Calculated properties

crystal; symmetry; functional; mean atomic volume [Å³/atom]
Mg₈CoSn₂; C2/m; r2SCAN; 21.4
Hf₄MnRu₃; P4/mmm; r2SCAN; 16.5
V₃MoMn₂; P4/mmm; r2SCAN; 13.7
La₂Bi₂OS₄F; P-4m2; r2SCAN; 22.1